Calculated properties

formula & space group & case & functional & remark & result \\
\hline
Al₂SiTe & I4̄2d, tetragonal & - & DFT-r2SCAN & - & compression modulus 59 GPa \\
Bi₂AsSeS & C2/m, monoclinic & - & DFT-PBEsol & doubtful: the gap is so narrow that the bands may be crossed or inverted & calculated bandgap energy 0.05 eV \\
Ga7NSb6 & R3m & - & DFT-r2SCAN & - & heat of formation -0.05 eV per atom \\
Al₂Si₂SO₅ & Cm, monoclinic & - & DFT-HSE06 & - & calculated bandgap energy 5.80 eV \\
In3Ga2P4Sb & R3m & -0.8% biaxial strain in the (0001) plane & DFT-PBEsol & - & mean atomic volume 24.6 A^3/atom \\
RbCu3OSe & P3m1 & - & MACE-MPA-0 (machine-learned potential) & - & stiffness matrix element C44 4.32 GPa; Hill-averaged Poisson ratio 0.409; longitudinal wave velocity of the polycrystalline aggregate 2.560 km s⁻¹; transverse acoustic velocity v_T in polycrystalline form 1.004 km s⁻¹; Debye temperature Θ_D from the average sound velocity 117.7 K \\
AuGeTe₄ & C2/m, monoclinic & - & DFT-PBEsol & - & compression modulus 68 GPa \\
Rh₂BaSi & R3̄m, rhombohedral & - & DFT-PBEsol & without LO-TO splitting & highest-frequency Γ mode without LO–TO splitting 334 cm-1 \\